Compound  Symmetry  Theory  Remark  Energy of mixing from VTaC2 and VNbC2 in the P-6 structure [meV/atom]
hexagonal V$_3$Ta$_2$NbC$_6$  P$\bar{6}$, no. 174  revTPSS  doubtful: it includes the strain energy of another functional's geometry  5.105